Within r2SCAN, the Mo$_\text{Al}$ defect in GaAl$_{3}$P$_{4}$ (space group #215) (an ordered alloy) is found to have a minimum Mo–P interatomic distance in charge state +1 of 2.39 Å, a distance of the Mo atom from the lattice site, charge +1 of 0.01 Å, a minimum Mo–P interatomic distance in charge state -1 of 2.36 Å and a distance of the Mo atom from the lattice site, charge -1 of 0.00 Å. The Mo$_\text{Ga}$ defect in zinc-blende GaP was studied in HSE06, where its minimum Mo–P interatomic distance in charge state +1 equals 2.36 Å, its distance of the Mo atom from the lattice site, charge +1 equals 0.09 Å, its minimum Mo–P interatomic distance in charge state 0 equals 2.34 Å, its distance of the Mo atom from the lattice site, charge 0 equals 0.06 Å, its minimum Mo–P interatomic distance in charge state -1 equals 2.31 Å and its distance of the Mo atom from the lattice site, charge -1 equals 0.01 Å. The Mo$_\text{B}$ defect in cubic BP was studied in DD-RSH-CAM, where its minimum Mo–P interatomic distance in charge state -1 equals 2.17 Å and its distance of the Mo atom from the lattice site, charge -1 equals 0.02 Å.